DFT results

Q: What does GGA-PBEsol give for triclinic ordered Zn₀.₇₅Cd₀.₂₅SiAs₁.₅Sb₀.₅ (P1)?
A: The calculated band gap is 0.5 eV.

Task: estimate the M11 result for monoclinic Au₂HgSiS₃Se (Cm) (remark: doubtful).
Answer: calculated band gap 5.5 eV

Q: What does HSE give for rhombohedral ordered In₀.₈Al₀.₂P₀.₈Sb₀.₂ (R3m) (ε = +1% along [0001], all other strain components zero)?
A: The calculated band gap is 0.0 eV.

Task: estimate the HSE result for hexagonal SrPdCu₄ (P-6m2).
Answer: calculated band gap 0.0 eV